Calculated properties

Formula & System & Method & Remark & Result \\
\hline
a-InGaZnO4 (low density, 5.53 g/cc) & O atom (of those within 4 Å) whose 1s level changes most at an O vacancy holding one H (charge +1) & r²SCAN ΔSCF & not checked against measurements; a learned potential made the glass; some sites aren't minima in HSE06; some sites include a lasting rearrangement of the glass & dispersion (1 s.d.) of oxygen 1s core-level shifts among 24 sites 0.51 eV \\
TiCp2Me2 adsorbed on α-cristobalite SiO2(101) with 4.9 single silanols per nm² & molecular adsorbate, areal density 0.61 nm⁻² & r²SCAN+rVV10 & - & surface preparation energy (distortion to the adsorption geometry) 0.13 eV; E(adsorbate in adsorbed geometry) − E(relaxed free adsorbate) 0.01 eV; interaction energy of adsorbate and substrate frozen in their adsorbed geometries -0.97 eV; nonlocal correlation contribution to the adsorption energy (dispersion) -0.46 eV \\